First-principles data

NiAl (R$\bar{3}$m) by PBEsol → N(E) within ~0.4 eV of E$_{F}$ 0.511 states/eV per atom
NiAuSn$_{8}$(010) surface (C222), 11.6 Å film by PBE → theoretical band-gap energy 0.0 eV
AlAs by LDA → highest Gamma-point phonon wavenumber of the calculated cell 389.4 cm-1
CoNiSi(001) surface (Pnma), 10.5 Å film by PBEsol → N(E) within ~0.2 eV of E$_{F}$ 0.949 states/eV per atom
MoSi$_{2}$C$_{3}$ (P3m1) by PET-MAD-S 1.6 (machine-learned potential) → elastic stiffness coefficient c$_{44}$ 68.31 GPa, Poisson's ratio (Voigt–Reuss–Hill average) 0.283
Ge3Si (R3m), (11-20) surface, 7.9 Å film, hydrogen-capped by LDA → E$_{vac}$ − E$_{CBM}$ 3.5 eV
t-HfO$_{2}$(100) surface, 3.6 Å film by HSE06@PBE → theoretical band-gap energy 5.7 eV; vs expt.: HfO2 (phase not stated): band gap 5.6 eV (approximate, gate dielectric)
orthorhombic Ba$_{2}$SiO$_{4}$ (Pnma), oxygen-site nitrogen (3-fold site), 1 in 16 by PBEsol → net spin magnetic moment per cell 1 Bohr magnetons
Hg$_{2}$AsI (R3m) by AM05 → N(E) within ~0.2 eV of E$_{F}$ 0.087 states/eV per atom
ordered Hf$_{0.2}$Ti$_{0.8}$N (C2/m), neutral vacant nitrogen site (next to 6 Ti), 30-atom cell, from the pure elements by PBE → formation enthalpy 2.7 eV
ordered Hg$_{0.4}$Zn$_{0.6}$S(11$\bar{2}$0) surface (R3m), 3.9 Å film by PET-OMat-S (machine-learned potential) → surface energy γ 0.2 J/m²
MgZnCd$_{4}$O$_{6}$ (Cm) by PBE → mean atomic volume 15 A^3/atom